Calculated properties

[LC-ωPBE-D3(BJ)/SMD//B3LYP-D4] OH⁻-mediated Ti–O bond scission in the TiO2 model cluster TiF3-OTi(OH)3 in water, hydrolysis reaction, 3 additional explicit waters, etchant concentration 1 mol/L (remark: this method missed its lab check; includes the metal's uptake of water; the metal may hold too few waters; forms with a further bridge, which can be much lower, were left out): Gibbs free energy of the reactant complex relative to the separated reactants at 25 °C = -81.5 kJ/mol, G(product complex) − G(separated reactants) at 25 °C = -58.3 kJ/mol
[HSE06 on r2SCAN+rVV10 geometries] Y-doped tetragonal (P42/nmc) HfO2 with Y on 6.25% of cation sites and compensating vacancies on 1.56% of O sites, epitaxial constraint: polar phase (001), biaxial strain +1%, orientation of lowest energy for this phase, 1 SQS, Hf30Y2O63 (remark: not checked against measurements; the tetragonal cell is distorted, and is tetragonal only on average): highest occupied energy level vs. that of the ferroelectric Pca2_1 film, aligned on the anions = 0.01 eV, conduction-band offset relative to the polar Pca21 film (anion-aligned) = 0.99 eV